Computed values

Task: estimate the optB86b-vdW result for YZnNS (space group R-3m) (remark: doubtful: it includes the strain energy of another functional's geometry).
Answer: enthalpy of formation -1.03 eV atom⁻¹

Task: estimate the r2SCAN+D3(BJ) result for Cs2NaAsBrCl5 (space group I4mm, #107) (remark: doubtful: it includes the strain energy of another functional's geometry).
Answer: enthalpy of formation -1.73 eV atom⁻¹